DFT results

HSE06 predicts that a Nb-for-As substitution in monoclinic As2Se3 (4e Wyckoff site, 3 Se neighbours, mean distance 2.43 Å) has a distance between Nb and its nearest neighbor Se in the -1 charge state of 2.44 Å, a displacement of Nb from the lattice site in charge state -1 of 0.78 Å, a distance between Nb and its nearest neighbor Se in the -2 charge state of 2.35 Å and a displacement of Nb from the lattice site in charge state -2 of 1.31 Å.